Computed values

Calculations on ordered CdS₀.₅Se₀.₂₅Te₀.₂₅ in I4̄2m with MACE-MPA-0 (machine-learned potential) (remark: without LO-TO splitting) yield a highest zone-center phonon frequency of 239 cm-1.
With GGA-PBEsol, we obtain for Fe4Sn3 in I4/mmm (remark: without LO-TO splitting) a highest zone-center phonon frequency of 250 cm-1.